We ran GGA-PBEsol on BaSrTi2O6 (Pm) and found that its theoretical band gap is 1.95 eV. As measured, Ba0.5Sr0.5TiO3 (alloy, Pm-3m) has an optical gap of 3.05 eV (film, spin-coated at 5500 rpm on Si(100), annealed 850 C, reflectance Tauc plot).